First-principles data

## Ag2InGaS4 in I-42m, tetragonal
r2SCAN meta-GGA results
magnetic moment: 0.0 μ_B/atom

## Zn3SeS2 in Cmc2_1, orthorhombic
r2SCAN+rVV10 results
magnetic moment: 0.0 μ_B/atom

## Sc2MgHg in Fm-3m, cubic
r2SCAN meta-GGA results
remark: the magnetic order is undecided
magnetic moment: 0.0 μ_B/atom

## La2CuIn3 in P3m1, trigonal
r2SCAN meta-GGA results
magnetic moment: 0.0 μ_B/atom

## NdMn3V4O12 in Im-3
r2SCAN meta-GGA results
remark: 4f moments left out
magnetic moment: 1.0 μ_B/atom

## Sc2GaAs in Cmcm
r2SCAN+rVV10 results
magnetic moment: 0.0 μ_B/atom

## Sr5Sb3 in P63/mcm
r2SCAN meta-GGA results
remark: the magnetic order is undecided
magnetic moment: 0.1 μ_B/atom

## InAl2As3 in Cc, monoclinic
r2SCAN+rVV10 results
magnetic moment: 0.0 μ_B/atom

## Y5C in R-3m, rhombohedral
r2SCAN meta-GGA results
magnetic moment: 0.0 μ_B/atom

## PrZn11 in I4_1/amd, tetragonal
r2SCAN meta-GGA results
remark: 4f moments left out
magnetic moment: 0.0 μ_B/atom

## rock-salt ThN in Fm-3m
r2SCAN meta-GGA results
magnetic moment: 0.0 μ_B/atom

## Sc2ZrCo in Pnma, orthorhombic
DFT (PBEsol) results
magnetic moment: 0.0 μ_B/atom